First-principles data

At the r²SCAN+U+rVV10 level, Rb<sub>3</sub>AgMn<sub>2</sub>Br<sub>9</sub> (No. 164) shows a mean atomic volume of 30.1 Å3/atom.